Computed values

ZrMoRu₂As₂ (zirconium molybdenum ruthenium arsenide) [Pmn2₁] by DFT-PBEsol → volume 15.2 Å³ per atom
orthorhombic samarium aluminate by DFT-r2SCAN (remark: 4f levels left out) → theoretical bandgap 5.17 eV
WS2: monolayer WS2 with 3 S removed, structure bf3dd2 by DFT-r2SCAN → energy relative to the initial configuration -0.56 eV
chalcopyrite CaGeN₂ by DFT-HSE06 → theoretical bandgap 4.03 eV
BaFeO₃ (barium iron oxide) [R3m] by r2SCAN+U → energy relative to competing phases -38 meV per atom
La₂NS(101̄7) surface [R3̄m] by DFT-r2SCAN → surface energy 0.90 J/m^2
ZnTe, doped with 10^19.1 cm⁻³ P, grown at 1000 °C with anion share 0.27 by HSE (33% exact exchange) defect energies in mass action (remark: in holes, at the solubility limit) → log₁₀(doping limit/cm⁻³) 19.58
Zn₂GaSe₃Br [P1] by r2SCAN+rVV10 → theoretical smallest direct band-gap energy E_g,dir 2.20 eV
ZrTeSe [P3m1] by optB86b-vdW → ρ 5.97 g/cm³, energy relative to competing phases 2 meV per atom, electronic density of states at the Fermi level N(E_F) 0.23 per eV per atom
LiVSe2 [P63/mmc] by r2SCAN+rVV10 → volume 17.6 Å³ per atom
intermetallic V₃Pt(100) surface [Pm3̄m] by DFT-PBE → surface energy 2.51 J/m^2
intermetallic PdCu₂ [P3̄m1] by DFT-PBE → formation energy from the elements -0.05 eV atom⁻¹